Computed values

At the r2SCAN meta-GGA level, monoclinic intermetallic OsInGa2 (Pc) shows a net moment of 0.0 μB/atom.
At the DFT (PBE) level, LiAgMgS2 (P2/m) shows a net moment of 0.0 μB/atom.
At the r2SCAN meta-GGA level, monoclinic beryllium indium aluminum sulfide Be4In3Al5S16 (Pm) shows a net moment of 0.0 μB/atom.
At the r2SCAN meta-GGA level, orthorhombic intermetallic Y12Ni5Cu2 (Imm2) shows a net moment of 0.1 μB/atom.